{"formula": "Ga₂In₆As₅Sb₃", "sg": "Pm", "case": "Si_As (site 3 of 5), substitution level 1/10", "xc": "LDA", "calculated energy of the lowest unoccupied state relative to the highest occupied state [eV]": 0.000}
{"formula": "Cd₂Mg₂Te₃Se", "sg": "C2", "xc": "MACE-MPA-0 (machine-learned potential)", "Voigt–Reuss–Hill shear modulus [GPa]": 12.90, "Young's modulus (Voigt–Reuss–Hill average) [GPa]": 34.47, "highest phonon frequency at q = 0 for the cell used in the calculation [1/cm]": 247.3, "mixing energy relative to MgCdSe₂ and MgCdTe₂ in the I4̄2d structure [meV atom⁻¹]": 5.327, "ν (Hill average)": 0.336, "speed of sound (longitudinal, polycrystalline) [km s⁻¹]": 3.397}
{"formula": "ZnSr₂Sb₂", "sg": "Cmc2₁", "xc": "PBEsol", "cell volume per atom [Å3/atom]": 31}
{"formula": "Cu2CdGeTe4", "sg": "I-42m", "case": "Na substituting for Cd, 1 in 4", "xc": "r2SCAN", "lattice constant a [angstrom]": 6.206, "unit-cell edge length c [angstrom]": 11.98, "doped-site bond distance d_avg, averaged over the 4 nearest neighbours [angstrom]": 2.915, "change in cell volume per atom [%]": 0.580}